We ran WC on Pb at the Sc position (site 2 of 2) in YScO3 (yttrium scandate) (R3, rhombohedral) (1 out of 8) and found that its total spin moment m_s of the cell is 1 μ_B and its highest spin moment of any atom is 0.211 μ_B.
When Bi at the Se position in Hg3Se2Cl2 (I213, cubic) (1 out of 8) is calculated with rMGGAC, the total spin moment m_s of the cell is 1 μ_B and the highest spin moment of any atom is 0.250 μ_B.
When Au at the In position in rh-indium oxide (dopant: Au, 6.25%) is calculated with DFT (LDA) (remark: doubtful: the k-mesh, or the interpolation on it, may be too coarse), the total spin moment m_s of the cell is 1.925 μ_B and the highest spin moment of any atom is 0.790 μ_B.
When a neutral vacant Ba site in LiBaSb (P63/mmc, hexagonal) (calculated in a cell of 24 atoms) is calculated with DFT (LDA), the total spin moment m_s of the cell is 0.000 μ_B and the highest spin moment of any atom is 0.000 μ_B.
We ran DFT-r2SCAN on Zn at the Cu position in orthorhombic copper germanate (Pmma, orthorhombic) (1 out of 6) (remark: not the ground state) and found that its total spin moment m_s of the cell is 5 μ_B and its highest spin moment of any atom is 0.711 μ_B.
We ran vdW-DF-cx on Cu substituting for Mg in MgLa2O4 (Cmce) (1 in 4) and found that its total spin moment m_s of the cell is 1 μ_B and its highest spin moment of any atom is 0.557 μ_B.
When a neutral vacant Cd site in CdO (cadmium oxide) (I4/m, tetragonal) (calculated in a cell of 24 atoms) is calculated with LAK, the total spin moment m_s of the cell is 2 μ_B and the highest spin moment of any atom is 0.696 μ_B.
When Sn at the Sb position (site 4 of 5) in Ga3Al3PSb5 (Pmm2, orthorhombic) (1 out of 10) is calculated with DFT-PBEsol (remark: doubtful), the total spin moment m_s of the cell is 0.105 μ_B and the highest spin moment of any atom is 0.015 μ_B.
We ran DFT (LDA) on Na substituting for Al in wurtzite AlN (P63mc) (1 in 24) and found that its total spin moment m_s of the cell is 2 μ_B and its highest spin moment of any atom is 0.310 μ_B.
When Bi at the Si position in Ba3SiO5 (tribarium silicate) (P-43m, cubic) (1 out of 4) is calculated with OFR2, the total spin moment m_s of the cell is 1 μ_B and the highest spin moment of any atom is 0.170 μ_B.
We ran PBEsol+U on Cu at the Mg position in normal spinel magnesium aluminate (dopant: Cu, 12.5%) and found that its total spin moment m_s of the cell is 0.999 μ_B and its highest spin moment of any atom is 0.582 μ_B.
When Bi at the Si position in InSiTe3 (P-31m, trigonal) (dopant: Bi, 8.33%) is calculated with DFT (LDA) (remark: doubtful), the total spin moment m_s of the cell is 0.456 μ_B and the highest spin moment of any atom is 0.103 μ_B.
We ran DFT (LDA) on P substituting for Te (site 2 of 2) in InGa2TeSe2 (P3m1) (1 in 8) (remark: doubtful) and found that its total spin moment m_s of the cell is 0.322 μ_B and its highest spin moment of any atom is 0.069 μ_B.
We ran DFT-PBEsol on Pt substituting for Al in WAlO4 (C2/m) (1 in 8) (remark: doubtful) and found that its total spin moment m_s of the cell is 0.332 μ_B and its highest spin moment of any atom is 0.071 μ_B.
When Si at the Se position in wurtzite cadmium selenide (P63mc, hexagonal) (1 out of 18) is calculated with r²SCAN+D3(BJ), the total spin moment m_s of the cell is 2 μ_B and the highest spin moment of any atom is 0.589 μ_B.
We ran DFT-r2SCAN on As at the O position (3-fold site) in orthorhombic lanthanum indate (Pnma, orthorhombic) (1 out of 24) and found that its total spin moment m_s of the cell is 1 μ_B and its highest spin moment of any atom is 0.416 μ_B.
We ran DFT-r2SCAN on Bi at the Te position in K2HgTe2 (Ibam, orthorhombic) (1 out of 12) and found that its total spin moment m_s of the cell is 1 μ_B and its highest spin moment of any atom is 0.396 μ_B.
We ran HSEsol on a neutral O interstitial in La2CoCuO6 (R-3, rhombohedral) (calculated in a cell of 40 atoms) and found that its total spin moment m_s of the cell is 8 μ_B and its highest spin moment of any atom is 1.006 μ_B.
We ran r²SCAN+rVV10 on As substituting for O (1-fold site) in tetragonal PbTiO3 (P4mm) (1 in 18) and found that its total spin moment m_s of the cell is 1 μ_B and its highest spin moment of any atom is 0.311 μ_B.
When Au at the Ir position in IrPt2Ni9 (P4/mmm, tetragonal) (1 out of 4) is calculated with DFT-PBEsol (remark: doubtful), the total spin moment m_s of the cell is 25.92 μ_B.
When C at the N position (site 2 of 4) in InGa3Al2N6 (Pmm2, orthorhombic) (1 out of 12) is calculated with DFT (LDA) (remark: doubtful), the total spin moment m_s of the cell is 0.009 μ_B and the highest spin moment of any atom is 0.003 μ_B.
We ran rev-vdW-DF2 on Ta at the Zr position (site 2 of 2) in ZrSnS3Se (P3m1, trigonal) (1 out of 6) (remark: doubtful) and found that its total spin moment m_s of the cell is 0.195 μ_B and its highest spin moment of any atom is 0.053 μ_B.
When In at the Si position in titanite-type CaAlSiO4F (1 out of 4) is calculated with DFT-r2SCAN, the total spin moment m_s of the cell is 1 μ_B and the highest spin moment of any atom is 0.402 μ_B.
We ran DFT (LDA) on a neutral Cr-on-Cu antisite in Cu2CrSe4 (I-42m) (35-atom cell) and found that its total spin moment m_s of the cell is 1 μ_B and its highest spin moment of any atom is 2.009 μ_B.